Computed values

Ta$_{3}$Ni (Pm-3n, #223) by DFT-PBEsol → volume 16.0 Å³/atom
rocksaline MgMoN$_{2}$, +3% [11-20]/[0001] shear strain by DFT-PBEsol → median energy of the optical transitions 4.661 eV, energy relative to the unstrained cell 4.820 meV/atom, shear stress 5.377 GPa
Cs$_{2}$PdH$_{6}$ (Fm-3m, #225), fixed Rb$_{2}$PdH$_{6}$ cell by DFT-PBEsol → bulk modulus 25 GPa
Ca2MgS3 (P-3m1) by RPA@r²SCAN (remark: doubtful: it includes the strain energy of another functional's geometry) → formation energy -2.26 eV/atom
GeTi$_{4}$C$_{4}$Sn (I-4, #82) by MGGAC (remark: doubtful) → hole mass (harmonic mean over directions) 0.860 m_e
Y2OsNiGe4 (Amm2) by HISS → density of states within about 0.2 eV of the Fermi level 0.366 states/eV per atom
LuAlTa$_{2}$O$_{8}$ (P2, #3) by DFT-HSE06 → calculated smallest direct gap 5.506 eV, median energy of the optical transitions 10.20 eV
ZnSnAsP (I2$_{1}$2$_{1}$2$_{1}$, #24) by GW (G0W0 from r²SCAN) → calculated smallest direct gap 1.147 eV
Au$_{6}$In$_{2}$Sn (C2/m, #12) by DFT-HSE06 → density of states within about 0.2 eV of the Fermi level 0.255 states/eV per atom
Sr$_{2}$AgMg (P2$_{1}$/m, #11) by DFT-r2SCAN → bulk modulus 23 GPa
Ta$_{3}$Ir$_{4}$Ag (P4/mmm, #123) by DFT-PBEsol → density of states within about 0.2 eV of the Fermi level 0.886 states/eV per atom
wolframite-type MgWO4 (P2/c), +0.75% uniaxial strain along [100] by DFT-PBEsol → longest distance from W to its first shell of neighbours 2.122 Å, mean transverse strain -0.221 %
2H-CuAlO$_{2}$, (10-10) in-plane biaxial strain of +1% by r²SCAN+D4 → calculated band gap 2.13 eV
C$_{10}$H$_{8}$N$_{2}$O$_{2}$Se (P-1, #2) by SevenNet-l3i5+D3(BJ) (machine-learned potential) → lowest optical phonon at the zone centre (negative if imaginary) 41.43 cm⁻¹
C$_{6}$H$_{5}$I$_{2}$N (P2$_{1}$2$_{1}$2$_{1}$, #19), (010) in-plane biaxial strain of -1% by HSE06+D3(BJ) → calculated smallest direct gap 3.806 eV
Sc$_{6}$ZnAl$_{5}$ (Cmmm, #65) by DFT-PBEsol → density of states within about 0.4 eV of the Fermi level 0.510 states/eV per atom